Computed values

Formula & Space group & Method & Lowest optical phonon at the zone centre (negative if imaginary) [cm⁻¹] \\
\hline
hexagonal ordered SrZnGe0.5Sn0.5 & P-6m2 & r²SCAN & 65.84 \\